Calculated properties

We ran rev-vdW-DF2 on HCOOH adsorbed on the Mo(110) surface precovered with 2.7 × 10^14 N(CH3)2/cm² (1.12 nm² of surface per periodic cell) and found that its closest O(ads)–Mo(surf) contact is 2.15 Å, its closest C(ads)–Mo(surf) contact is 2.21 Å, its maximum O-C bond length within the adsorbate is 1.49 Å, its C-H bond length of the adsorbed species is 1.11 Å and its O-H bond length of the adsorbed species is 0.98 Å.